Simulation summary

## AuInPdY [No. 216]
r2SCAN results
calculated band gap: 0.00 eV

## W4AlSe8 [F-43m], (001) surface, 10.1 Å film
HSE06 results
calculated band gap: 0.00 eV

## Fe$_3$Ni [No. 225]
HSE06 results
calculated band gap: 0.00 eV

## AgSbSn$_2$ [No. 166], (11-20) facet, 8.4 Å thick
HSE06 results
calculated band gap: 0.00 eV